DFT results

monoclinic HfO$_{2}$, pair made of S at the O position and In at the Hf position, charge 0, spin 1/2, on the O site with 3 Hf at a mean 2.08 Å, about C1 symmetry, nucleus: Hf with 6 O at 2.04 to 2.22 Å and 1 S at 2.84 Å, 2.84 Å from the atom with the most spin | DD-PBE0 on HSE06 geometries (remark: this charge is never the stable one) | net spin on the atom (in its Voronoi cell): 0.032 electrons